Calculated properties

| compound | space group | theory | remark | result | lab value |
|---|---|---|---|---|---|
| Co8Fe | I4/mmm | DFT-r2SCAN | - | r²SCAN-calculated μ_0M_s 2.08 T | - |
| ZrTa2C3 | P-3m1 | DFT-r2SCAN | - | incompressibility 302 GPa | - |
| Ag2HfK2Te4 | C222 | r2SCAN+rVV10 | - | net spin moment 0.00 μB/atom | - |
| NiPt6Ti (211) | P4/mmm | DFT-r2SCAN | - | γ_surf 2.23 J/m² | - |
| BeMgP4Si2 | I-4 | r2SCAN+rVV10 | - | shear modulus of elasticity 51 GPa; elastic modulus (E) 129 GPa | - |
| Ba5Bi2O2 | P4/mmm | r2SCAN+rVV10 | - | incompressibility 40 GPa | - |
| AsCl3 | P2_12_12_1 | HSE06+D3 | - | calculated smallest direct gap 5.36 eV; density 2.69 g/cc; energy relative to competing phases -295 meV atom⁻¹ | - |
| AgGaMgTe3 (112) | Cm | DFT-r2SCAN | - | γ_surf 0.31 J/m² | - |
| FeLi3O3 | Pnma | DFT-r2SCAN | - | E_f -1.94 eV per atom | - |
| GaHfNi | P-62m | DFT-r2SCAN | - | calculated VBM–CBM gap 0.00 eV | - |
| FeO3Ti | P-1 | HSE06 fit to orders, Monte Carlo | classical, and 57 K with the quantum factor | T_N (HSE06, fit to magnetic configurations) 38 K | FeO3Ti (ilmenite, R-3): Néel temperature 57.35 K |
| In2P4SnZn | I-4 | r2SCAN+rVV10 | - | V/N 23.9 Å^3/atom | - |